Within LDA, S on the Cl site (next to 1 Mg and 2 Mn) in a sheet of Mg2MnCl6 (1 of 18 replaced) (remark: doubtful) is found to have an ionization potential (IP) of 6.06 eV.